Formula & Space group & Case & Theory & Remark & Workfunction [eV] \\
\hline
DyTiGe & - & (001) film, about 8 Å thick, with Sc for the outermost Dy & r2SCAN meta-GGA & doubtful & 2.9 \\
Y$_{3}$Ru$_{2}$Ge$_{4}$ (010) surface & C2/m & 6.4 Å thick film & DFT (PBEsol) & - & 4.0 \\
La$_{2}$RuPd (110) surface & Fm$\bar{3}$m & 5.0 Å thick film & r2SCAN+SOC & - & 2.6 \\
Ru$_{4}$Co (10$\bar{1}$1) surface & R$\bar{3}$m & 9.1 Å thick film & r2SCAN meta-GGA & doubtful & 4.5 \\
Ni$_{2}$Zn$_{2}$Ge (10$\bar{1}$0) surface & P$\bar{3}$m1 & 13.6 Å thick film & DFT (PBEsol) & - & 4.5 \\
TiTaMoAl (110) surface & P4mm & 4.6 Å thick film & GAM & - & 4.8 \\
FeB-type zirconium monogermanide (001) surface & - & 13.4 Å thick film & DFT (PBEsol) & - & 3.8 \\
CoAl$_{3}$ (10$\bar{1}$0) surface & P$\bar{3}$m1 & 14.6 Å thick film & HSE06 hybrid DFT & - & 4.0 \\